DFT results

Calculations on MoReO6 in P4/nmm with rSCAN (remark: doubtful: it includes the strain energy of another functional's geometry) yield an energy difference ΔE with respect to the P4212 ordered configuration of -11.09 meV per atom.

Measurements on ZrO2 (tetragonal, P42/nmc) find a smallest direct gap of 5.87 eV (film, nanostructure, 5 nm layers in Al2O3 nanolaminate, Al2O3 absorption subtracted, optical transmission and reflection). Calculations on t-zirconia (uniaxial [100] strain of +0.8%) with HSE06@PBE yield a theoretical smallest valence-to-conduction band gap at the same k-point of 6.154 eV.

Calculations on In4Al2P3Sb3 in P3m1 (+2.25% uniaxial strain along [0001]) with PBE0 yield a theoretical smallest valence-to-conduction band gap at the same k-point of 0.732 eV.

With SevenNet-l3i5 (machine-learned potential), we obtain for Ni2PdCo2 in R-3m ((0001)-plane biaxial strain: -1%) a strain energy of 3.062 meV per atom and an average in-plane stress (σxx + σyy)/2 (tensile > 0) of -4.272 GPa.

Calculations on AcI3 in P63/m with PET-OMat-S (machine-learned potential) yield a V/N of 43.4 A^3/atom.

With LAK, we obtain for delta-hafnium nitride (remark: without LO-TO splitting) a highest phonon wavenumber at q = 0 (without LO–TO splitting) of 488 1/cm.

With LDA, we obtain for Al3NP2 in P3m1 (-1.5% biaxial strain in the (0001) plane) a V/N of 16.2 A^3/atom.

Calculations on ordered PbS0.5Se0.5 in P3m1 with PBEsol yield a ρ_calc of 6.558 g cm⁻³, a mean nearest-neighbour distance of 2.909 Å, an a-axis lattice constant of 5.037 Å, a c-axis lattice parameter of 6.054 Å and an avg. NN distance at the Pb site (4 neighbors) of 2.921 Å.